First-principles data

At the ωB97M-V/C-PCM//B3LYP-D4 level, Si(OH)3-OH + H2O (H3PO4-assisted) in water, Si-O bond cleavage (3 extra explicit H2O, [etchant] = 1 M, associative pathway) (remark: this method missed its lab check) shows a Gibbs energy of the reactant complex relative to the separated reactants (25 °C) of 15.2 kJ/mol.
According to ωB97M-V/C-PCM//B3LYP-D4, the aqueous oxidation of the Si-H bond of Si(OSiH3)(SiH3)2-H (a cluster model of silicon's native oxide) by peracetic acid with HF (microsolvated by 3 additional waters, 1 M etchant with its components preassociated, oxidation via a stepwise route) (remark: this method missed its lab check) has a Gibbs energy of the reactant complex relative to the separated reactants (25 °C) of 30.4 kJ/mol, a Gibbs energy of the first transition state relative to the separated reactants (Si-O forms and 3 H transfers, 25 °C) of 89.7 kJ/mol, a Gibbs energy of the intermediate relative to the separated reactants (adduct, 25 °C) of 82.8 kJ/mol, a Gibbs energy of the second transition state relative to the separated reactants (H-O forms, Si-H breaks, O-O breaks and 3 H transfers, 25 °C) of 120.3 kJ/mol and a Gibbs energy of the product complex relative to the separated reactants (25 °C) of -417.9 kJ/mol.
At the PBE0-D3(BJ)/SMD//B3LYP-D4 level, the aqueous cleavage of the B-O bond of BF2-OSi(OH)3 (a cluster model of borosilicate glass) by F⁻ with NH4⁺ (3 extra explicit H2O, [preassociated etchant] = 1 M, associative mechanism) (remark: this method missed its lab check) shows a Gibbs energy of the reactant complex relative to the separated reactants (25 °C) of 8.0 kJ/mol, a Gibbs energy of the intermediate relative to the separated reactants (adduct, 25 °C) of -52.2 kJ/mol, a Gibbs energy of the second transition state relative to the separated reactants (B-F forms, B-O breaks and H transfer, 25 °C) of 29.5 kJ/mol and a Gibbs energy of the product complex relative to the separated reactants (25 °C) of -66.4 kJ/mol.
At the ωB97M-V/C-PCM//B3LYP-D4 level, the oxidative attack of H2O2 on the Si–Si bond of SiH2(SiH3)–SiH3 (a cluster representing silicon) in water (multistep oxidation in 1 M etchant with 6 extra explicit solvent waters) (remark: this method missed its lab check) shows a Gibbs energy of the reactant complex relative to the separated reactants (25 °C) of 37.2 kJ/mol, a Gibbs energy of the first transition state relative to the separated reactants (Si-O forms, 25 °C) of 101.5 kJ/mol, a Gibbs energy of the intermediate relative to the separated reactants (with the bond whole, 25 °C) of 100.0 kJ/mol, a Gibbs energy of the second transition state relative to the separated reactants (Si-O forms, Si-Si breaks, O-O breaks and H transfer, 25 °C) of 133.5 kJ/mol and a Gibbs energy of the product complex relative to the separated reactants (25 °C) of -463.9 kJ/mol.
At the DLPNO-CCSD(T)/CBS//B3LYP-D4 plus ωB97M-V/SMD solvation level, Si–Sb bond cleavage in SiF3–SbH2 (cluster model of Sb-doped Si) by aqueous OH⁻ (3 extra explicit H2O, [etchant] = 1 M, associative pathway) (remark: this method missed its lab check) shows a Gibbs energy of the reactant complex relative to the separated reactants (25 °C) of 36.0 kJ/mol, a Gibbs energy of the first intermediate relative to the separated reactants (adduct, 25 °C) of -59.3 kJ/mol, a Gibbs energy of the second transition state relative to the separated reactants (Si-Sb breaks, 25 °C) of -35.1 kJ/mol, a Gibbs energy of the second intermediate relative to the separated reactants (with the bond broken and a new group on the center, 25 °C) of -57.3 kJ/mol, a Gibbs energy of the third intermediate relative to the separated reactants (with the bond broken and a new group on the center, 25 °C) of -39.1 kJ/mol and a Gibbs energy of the fourth transition state relative to the separated reactants (H transfer, 25 °C) of -27.2 kJ/mol.
At the r2SCAN-D4/SMD//B3LYP-D4 level, the aqueous cleavage of the Si-Si bond of SiF-Si at a corner of a ten-atom cage cut from silicon and capped with H, as on a (111) face (a cluster model of silicon) by water (helped by H3PO4) (3 extra explicit H2O, [etchant] = 1 M, associative pathway) (remark: this method missed its lab check) shows a Gibbs energy of the reactant complex relative to the separated reactants (25 °C) of 27.2 kJ/mol, a Gibbs energy of the first transition state relative to the separated reactants (Si-O forms, 25 °C) of 87.5 kJ/mol, a Gibbs energy of the intermediate relative to the separated reactants (adduct, 25 °C) of 72.0 kJ/mol, a Gibbs energy of the second transition state relative to the separated reactants (Si-Si breaks and 2 H transfers, 25 °C) of 104.6 kJ/mol and a Gibbs energy of the product complex relative to the separated reactants (25 °C) of -47.7 kJ/mol.
At the ωB97M-V/C-PCM//B3LYP-D4 level, the aqueous cleavage of the Ge-O bond of Ge(OH)3-OSiH3 (a cluster model of SiGe's oxide) by acid hydrolysis with H3O⁺ (no further explicit waters, etchant at 1 mol/L, associative path) (remark: this method missed its lab check; with so few waters the separated reactants lie too high, so the etchant seems too reactive) shows a Gibbs energy of the reactant complex relative to the separated reactants (25 °C) of -6.3 kJ/mol, a Gibbs energy of the first transition state relative to the separated reactants (Ge-O forms and H transfer, 25 °C) of 35.2 kJ/mol, a Gibbs energy of the intermediate relative to the separated reactants (adduct, 25 °C) of -2.4 kJ/mol and a Gibbs energy of the product complex relative to the separated reactants (25 °C) of 10.8 kJ/mol.
According to LC-ωPBE-D3(BJ)/SMD//B3LYP-D4, aqueous-phase scission of the silicon–nitrogen bond in Si(CH3)3-NHSiH3 (a molecular model for SiCN) by the H2PO4⁻ ion (direct mechanism with no adduct intermediate, 3 additional explicit waters, etchant concentration 1 mol/L) (remark: this method missed its lab check) has a Gibbs energy of the reactant complex relative to the separated reactants (25 °C) of 15.0 kJ/mol, a Gibbs energy of the transition state relative to the separated reactants (Si-O forms and Si-N breaks, 25 °C) of 83.5 kJ/mol and a Gibbs energy of the product complex relative to the separated reactants (25 °C) of -30.0 kJ/mol.
According to LC-ωPBE-D3(BJ)/SMD//B3LYP-D4, Si–O bond cleavage in water of the SiON model cluster Si(NH2)3–OSiH3 by OH⁻ accompanied by N(CH3)4⁺ (3 extra explicit H2O, [preassociated etchant] = 1 M, associative mechanism) (remark: this method missed its lab check) has a Gibbs energy of the reactant complex relative to the separated reactants (25 °C) of 19.0 kJ/mol, a Gibbs energy of the first transition state relative to the separated reactants (Si-O forms and H transfer, 25 °C) of 59.7 kJ/mol, a Gibbs energy of the intermediate relative to the separated reactants (adduct, 25 °C) of 23.4 kJ/mol, a Gibbs energy of the second transition state relative to the separated reactants (Si-O breaks, 25 °C) of 44.8 kJ/mol and a Gibbs energy of the product complex relative to the separated reactants (25 °C) of -8.1 kJ/mol.
According to ωB97M-V/SMD//B3LYP-D4, Ga–P bond cleavage in Ga(OH)2(H2O)-PH2 (a cluster model of GaP) by H3PO4 in aqueous solution (without additional explicit water molecules, etchant 1 mol L⁻¹, route in which the metal binds the incoming group first) (remark: this method missed its lab check; includes the metal's uptake of water; the metal may hold too few waters) has a Gibbs energy of the reactant complex relative to the separated reactants (25 °C) of -31.5 kJ/mol, a Gibbs energy of the first transition state relative to the separated reactants (Ga-O forms and H transfer, 25 °C) of -15.5 kJ/mol, a Gibbs energy of the first intermediate relative to the separated reactants (with the bond whole and a new group other than water on the metal, 25 °C) of -45.1 kJ/mol, a Gibbs energy of the second transition state relative to the separated reactants (3 H transfers, 25 °C) of 18.9 kJ/mol, a Gibbs energy of the second intermediate relative to the separated reactants (with the bond whole and a new group other than water on the metal, 25 °C) of -26.1 kJ/mol and a Gibbs energy of the product complex relative to the separated reactants (25 °C) of -28.7 kJ/mol.
According to ωB97M-V/C-PCM//B3LYP-D4, hydrolytic cleavage of the silicon–oxygen bond of the SiO2 model compound SiF3-OSi(OH)F2 facilitated by aqueous H3PO4 (3 extra explicit H2O, [etchant] = 1 M, associative pathway) (remark: this method missed its lab check) has a Gibbs energy of the reactant complex relative to the separated reactants (25 °C) of 9.0 kJ/mol, a Gibbs energy of the first intermediate relative to the separated reactants (adduct, 25 °C) of 10.6 kJ/mol, a Gibbs energy of the second transition state relative to the separated reactants (H transfer, 25 °C) of 14.6 kJ/mol, a Gibbs energy of the second intermediate relative to the separated reactants (adduct, 25 °C) of 14.0 kJ/mol, a Gibbs energy of the third intermediate relative to the separated reactants (adduct, 25 °C) of 41.9 kJ/mol and a Gibbs energy of the fourth transition state relative to the separated reactants (Si-O breaks, 25 °C) of 43.6 kJ/mol.
According to PBE0-D3(BJ)/SMD//B3LYP-D4, hydrolytic cleavage of the silicon–oxygen bond of the SiO2 model compound Si(OSiH3)(OH)2-OSiH3 by H3O⁺ in aqueous acid (6 extra explicit H2O, [etchant] = 1 M, associative pathway) (remark: this method missed its lab check; probably too high, as the hydronium must stay beside the bond) has a Gibbs energy of the reactant complex relative to the separated reactants (25 °C) of 12.7 kJ/mol, a Gibbs energy of the first intermediate relative to the separated reactants (adduct, 25 °C) of 72.3 kJ/mol, a Gibbs energy of the second transition state relative to the separated reactants (H transfer, 25 °C) of 81.1 kJ/mol, a Gibbs energy of the second intermediate relative to the separated reactants (adduct, 25 °C) of 81.6 kJ/mol and a Gibbs energy of the product complex relative to the separated reactants (25 °C) of 30.5 kJ/mol.
At the r2SCAN-D4/SMD//B3LYP-D4 level, the aqueous cleavage of the Si-O bond of SiF3-OAl(OH)3⁻ (a cluster model of a silicate of Al) by HF with H3O⁺ (3 extra explicit H2O, [preassociated etchant] = 1 M, associative mechanism) (remark: this method missed its lab check; includes the metal's uptake of water; the metal may hold too few waters; forms with a further bridge, which can be much lower, were left out) shows a Gibbs energy of the reactant complex relative to the separated reactants (25 °C) of -45.1 kJ/mol, a Gibbs energy of the first transition state relative to the separated reactants (Si-F forms, 25 °C) of -27.6 kJ/mol, a Gibbs energy of the first intermediate relative to the separated reactants (adduct, 25 °C) of -48.9 kJ/mol, a Gibbs energy of the second transition state relative to the separated reactants (H transfer, 25 °C) of -35.2 kJ/mol, a Gibbs energy of the second intermediate relative to the separated reactants (adduct, 25 °C) of -38.6 kJ/mol and a Gibbs energy of the third transition state relative to the separated reactants (Si-O forms, 25 °C) of -20.1 kJ/mol.
According to ωB97M-V/C-PCM//B3LYP-D4, the aqueous cleavage of the Ge-Ge bond of Ge(OGeH3)3-GeH3 (a cluster model of germanium under its native oxide) by F⁻ (3 extra explicit H2O, [etchant] = 1 M, associative pathway) (remark: this method missed its lab check) has a Gibbs energy of the reactant complex relative to the separated reactants (25 °C) of 38.9 kJ/mol, a Gibbs energy of the first transition state relative to the separated reactants (Ge-F forms, 25 °C) of 47.1 kJ/mol, a Gibbs energy of the first intermediate relative to the separated reactants (adduct, 25 °C) of 26.9 kJ/mol, a Gibbs energy of the second intermediate relative to the separated reactants (with the bond broken and a new group on the center, 25 °C) of 120.4 kJ/mol, a Gibbs energy of the third intermediate relative to the separated reactants (with the bond broken and a new group on the center, 25 °C) of 95.8 kJ/mol and a Gibbs energy of the fourth transition state relative to the separated reactants (H transfer, 25 °C) of 104.9 kJ/mol.
At the LC-ωPBE-D3(BJ)/SMD//B3LYP-D4 level, the aqueous oxidation of the Si-As bond of SiH2(OH)-AsH2 (a cluster model of arsenic-doped silicon) by peracetic acid with HF (microsolvated by 3 additional waters, 1 M etchant with its components preassociated, oxidation via a stepwise route) (remark: this method missed its lab check) shows a Gibbs energy of the reactant complex relative to the separated reactants (25 °C) of 13.7 kJ/mol, a Gibbs energy of the first transition state relative to the separated reactants (Si-O forms and H transfer, 25 °C) of 67.9 kJ/mol, a Gibbs energy of the intermediate relative to the separated reactants (adduct, 25 °C) of 67.6 kJ/mol, a Gibbs energy of the second transition state relative to the separated reactants (As-O forms, Si-As breaks, O-O breaks and 2 H transfers, 25 °C) of 98.0 kJ/mol and a Gibbs energy of the product complex relative to the separated reactants (25 °C) of -377.4 kJ/mol.
At the ωB97M-V/SMD//B3LYP-D4 level, Si–O bond cleavage by aqueous F⁻ in the low-k organosilicate cluster model Si(CH3)(OH)2-OSiH3 (1 extra explicit H2O, etchant concentration 1 mol/L, stepwise via adduct) (remark: this method missed its lab check; with so few waters the separated reactants lie too high, so the etchant seems too reactive) shows a Gibbs energy of the reactant complex relative to the separated reactants (25 °C) of -15.6 kJ/mol, a Gibbs energy of the first transition state relative to the separated reactants (Si-F forms, 25 °C) of 10.9 kJ/mol, a Gibbs energy of the intermediate relative to the separated reactants (adduct, 25 °C) of 1.8 kJ/mol, a Gibbs energy of the second transition state relative to the separated reactants (Si-O breaks, 25 °C) of 23.9 kJ/mol and a Gibbs energy of the product complex relative to the separated reactants (25 °C) of -0.6 kJ/mol.
At the ωB97M-V/SMD//B3LYP-D4 level, the combined attack of HF and H3O⁺ in water that cleaves the Ge–N bond of the oxidized germanium nitride surface model GeF3-NH2 (3 extra explicit H2O, [preassociated etchant] = 1 M, associative mechanism) (remark: this method missed its lab check) shows a Gibbs energy of the reactant complex relative to the separated reactants (25 °C) of 27.7 kJ/mol, a Gibbs energy of the first transition state relative to the separated reactants (Ge-F forms and H transfer, 25 °C) of 28.6 kJ/mol, a Gibbs energy of the first intermediate relative to the separated reactants (adduct, 25 °C) of -8.1 kJ/mol, a Gibbs energy of the second intermediate relative to the separated reactants (adduct, 25 °C) of -51.9 kJ/mol, a Gibbs energy of the third transition state relative to the separated reactants (Ge-O forms and H transfer, 25 °C) of -47.0 kJ/mol and a Gibbs energy of the third intermediate relative to the separated reactants (adduct, 25 °C) of -92.5 kJ/mol.
According to DLPNO-CCSD(T)/CBS//B3LYP-D4 plus ωB97M-V/SMD solvation, water-induced Ge–N bond breaking at an oxidized germanium nitride surface under aqueous conditions (cluster model: GeF3-NH2) (associative pathway in pure water, 3 extra explicit H2O) (remark: this method missed its lab check) has a Gibbs energy of the reactant complex relative to the separated reactants (25 °C) of 27.9 kJ/mol, a Gibbs energy of the first intermediate relative to the separated reactants (adduct, 25 °C) of -5.1 kJ/mol, a Gibbs energy of the second transition state relative to the separated reactants (H transfer, 25 °C) of 3.7 kJ/mol, a Gibbs energy of the second intermediate relative to the separated reactants (adduct, 25 °C) of -4.5 kJ/mol, a Gibbs energy of the third transition state relative to the separated reactants (2 H transfers, 25 °C) of 2.1 kJ/mol and a Gibbs energy of the third intermediate relative to the separated reactants (adduct, 25 °C) of -41.4 kJ/mol.
According to ωB97M-V/C-PCM//B3LYP-D4, Si–O bond cleavage in Si(OH)2F-OSiH3 (a cluster model of SiO2) by HF in aqueous solution (1 extra explicit H2O, etchant concentration 1 mol/L, stepwise via adduct) (remark: this method missed its lab check) has a Gibbs energy of the reactant complex relative to the separated reactants (25 °C) of 21.7 kJ/mol, a Gibbs energy of the first transition state relative to the separated reactants (Si-F forms and 2 H transfers, 25 °C) of 63.4 kJ/mol, a Gibbs energy of the first intermediate relative to the separated reactants (adduct, 25 °C) of 20.7 kJ/mol, a Gibbs energy of the second transition state relative to the separated reactants (2 H transfers, 25 °C) of 65.9 kJ/mol, a Gibbs energy of the second intermediate relative to the separated reactants (adduct, 25 °C) of 35.8 kJ/mol and a Gibbs energy of the product complex relative to the separated reactants (25 °C) of 13.5 kJ/mol.
According to PBE0-D3(BJ)/SMD//B3LYP-D4, the wet-etch step cleaving the Si-H bond of SiH(GeH3)2-H (SiGe cluster model) with OH⁻ and N(CH3)4⁺ in water (3 extra explicit H2O, [preassociated etchant] = 1 M, associative mechanism) (remark: this method missed its lab check) has a Gibbs energy of the reactant complex relative to the separated reactants (25 °C) of 23.6 kJ/mol, a Gibbs energy of the first transition state relative to the separated reactants (Si-O forms, 25 °C) of 50.1 kJ/mol, a Gibbs energy of the first intermediate relative to the separated reactants (adduct, 25 °C) of 22.1 kJ/mol, a Gibbs energy of the second intermediate relative to the separated reactants (with the bond broken and a new group on the center, 25 °C) of 48.9 kJ/mol and a Gibbs energy of the product complex relative to the separated reactants (25 °C) of -50.9 kJ/mol.
At the r2SCAN-D4/SMD//B3LYP-D4 level, aqueous-phase scission of the cadmium–selenium bond in Cd(OH)(H2O)2-SeH (a molecular model for CdSe) by the OH⁻ ion (3 additional explicit water molecules, 1 M etchant, hydrolysis) (remark: this method missed its lab check; includes the metal's uptake of water; the metal may hold too few waters) shows a Gibbs energy of the reactant complex relative to the separated reactants (25 °C) of -30.3 kJ/mol, a Gibbs energy of the transition state relative to the separated reactants (Cd-Se breaks, 25 °C) of 31.2 kJ/mol and a Gibbs energy of the product complex relative to the separated reactants (25 °C) of 19.5 kJ/mol.
At the DLPNO-CCSD(T)/CBS//B3LYP-D4 plus ωB97M-V/SMD solvation level, the aqueous oxidation of the Si-H bond of Si(OH)3-H by ClO⁻ (3 further explicit waters, etchant at 1 mol/L, multistep oxidation) (remark: this method missed its lab check) shows a Gibbs energy of the reactant complex relative to the separated reactants (25 °C) of 13.5 kJ/mol, a Gibbs energy of the first transition state relative to the separated reactants (Si-O forms, 25 °C) of 37.9 kJ/mol, a Gibbs energy of the intermediate relative to the separated reactants (adduct, 25 °C) of 32.8 kJ/mol, a Gibbs energy of the second transition state relative to the separated reactants (H-O forms, Si-H breaks and O-Cl breaks, 25 °C) of 70.3 kJ/mol and a Gibbs energy of the product complex relative to the separated reactants (25 °C) of -425.7 kJ/mol.
According to PBE0-D3(BJ)/SMD//B3LYP-D4, the aqueous oxidation of the Si-Si bond of SiH(OH)-SiH2 in the ring SiH(OH)(SiH2)5 (a cluster model of amorphous silicon) by H2O2 (multistep oxidation in 1 M etchant with 3 extra explicit solvent waters) (remark: this method missed its lab check) has a Gibbs energy of the reactant complex relative to the separated reactants (25 °C) of 15.0 kJ/mol, a Gibbs energy of the first transition state relative to the separated reactants (Si-O forms and 3 H transfers, 25 °C) of 85.0 kJ/mol, a Gibbs energy of the intermediate relative to the separated reactants (adduct, 25 °C) of 71.1 kJ/mol, a Gibbs energy of the second transition state relative to the separated reactants (Si-O forms, Si-Si breaks, O-O breaks and 2 H transfers, 25 °C) of 79.0 kJ/mol and a Gibbs energy of the product complex relative to the separated reactants (25 °C) of -479.4 kJ/mol.
At the r2SCAN-D4/SMD//B3LYP-D4 level, Al–N bond cleavage in Al(OH)F(H2O)-NHAl(OH)2(H2O) (a cluster model of AlN) by H3PO4 in aqueous solution (3 additional explicit H₂O, etchant at 1 mol L⁻¹, path starting with binding of the new group at the metal center) (remark: this method missed its lab check; includes the metal's uptake of water; the metal may hold too few waters; forms with a further bridge, which can be much lower, were left out) shows a Gibbs energy of the reactant complex relative to the separated reactants (25 °C) of -40.5 kJ/mol, a Gibbs energy of the first transition state relative to the separated reactants (Al-O forms, 25 °C) of -22.1 kJ/mol, a Gibbs energy of the intermediate relative to the separated reactants (with the bond whole and a new group other than water on the metal, 25 °C) of -79.9 kJ/mol and a Gibbs energy of the product complex relative to the separated reactants (25 °C) of -124.8 kJ/mol.